We ran PBE on Nb2MoHfN4 (No. 25) and found that its V/N is 10.7 Å^3/atom. When NbCrCa2O6 (No. 11) is calculated with PBE+U, the largest local spin magnetic moment μ_spin is 2.880 μB.